Computed values

Q: What does HSE06 give for SnAu₂ZnTeS₃ in Cm, no. 8?
A: The valence band complexity factor N_v*K* from HSE06 is 3.4, the m_h* in the lightest direction (HSE06) is 0.35 m0, the maximum effective mass of holes over all directions with the HSE06 hybrid functional is 11.28 m0, the smallest HSE06 direct gap between the top two valence bands near the band edge is 1.45 eV, the assured HSE06 complexity factor for holes is 2.9 and the assured hole density-of-states effective mass (HSE06) is 1.67 m0.